First-principles data

When an O atom (bonded to 2 In and 1 Ga; 2.80 Å from the defect) at an O vacancy holding one H (charge +1; as H on metal; the missing O was bonded to 2 In and 1 Ga; nearest metals Ga at 1.9 Å, In at 2.1 Å, In at 2.5 Å, Ga at 3.5 Å and In at 3.5 Å) in amorphous InGaZnO₄ generated with a cooling rate of 270 K/ps is calculated with r2SCAN (remark: not checked against measurements; a learned potential made the glass; without the cell's charged background, about 0.2 eV higher per unit of positive charge; with the core hole its sign may differ), the initial-state O 1s binding-energy shift (relative to its element's mean in the defect-free film) is -0.16 eV and the initial-state O 1s binding-energy shift (relative to the same atom without the defect) is 0.15 eV.